Computed values

| Crystal | Space group | System | Functional | Remark | Result |
|---|---|---|---|---|---|
| monoclinic zirconium oxide | - | Ru_{Zr} center, charge -1, spin 1/2, about C1 symmetry, nucleus: O with 3 Zr at 2.09 to 2.15 Å, 2.72 Å from the atom with the most spin | HSE | - | Fermi contact hyperfine coupling a_iso of ¹⁷O -22.5 MHz; ¹⁷O anisotropic HFCC A_aniso (A∥ = A_iso + 2A_aniso) -5.70 MHz; quadrupolar coupling constant χ of oxygen-17 1.46 MHz; EFG asymmetry parameter η 0.46; Voronoi spin population of the atom 0.038 electrons; s-orbital spin population in the atom's PAW sphere 0.003 electrons |
| o-hafnium dioxide | Pca21 | Si_{Hf}–Si_{Hf} pair, charge +1, spin 1/2, about C1 symmetry, nucleus: O with 1 Si at 1.76 Å and 2 Hf at 2.17 to 2.29 Å, 2.23 Å from the atom with the most spin | r2SCAN on HSE06 geometries | a lower, rearranged state exists; the electron may be partly the host's own; in a test radical the isotropic part was over 25% off the all-electron value | Fermi contact hyperfine coupling a_iso of ¹⁷O -51.0 MHz; ¹⁷O anisotropic HFCC A_aniso (A∥ = A_iso + 2A_aniso) -40.7 MHz |
| alpha-Al2O3 | R-3c | Si on Al's site next to Si on Al's site, charge +1, spin 1/2, about C1 symmetry, nucleus: O with 1 Si at 1.73 Å and 3 Al at 1.89 to 2.10 Å, 1.73 Å from the atom with the most spin | r2SCAN on HSE06 geometries | this charge is never the stable one; in a test radical the isotropic part was over 25% off the all-electron value | Fermi contact hyperfine coupling a_iso of ¹⁷O -114 MHz; ¹⁷O anisotropic HFCC A_aniso (A∥ = A_iso + 2A_aniso) -9.04 MHz |
| ordered Hf0.5Zr0.5O2 | Pc | F_{O}–Al_{Zr} pair, polar orthorhombic phase, Hf and Zr in alternate (001) planes, charge +1, spin 1/2, on the O site with 2 Hf and 1 Zr at a mean 2.11 Å, about C1 symmetry, nucleus: O with 2 Zr at 2.00 to 2.25 Å and 1 Hf at 2.13 Å, 2.78 Å from the atom with the most spin | PBEsol on HSE06 geometries | a lower, rearranged state exists | Fermi contact hyperfine coupling a_iso of ¹⁷O -4.60 MHz; ¹⁷O anisotropic HFCC A_aniso (A∥ = A_iso + 2A_aniso) -7.89 MHz; quadrupolar coupling constant χ of oxygen-17 1.37 MHz; Voronoi spin population of the atom 0.049 electrons |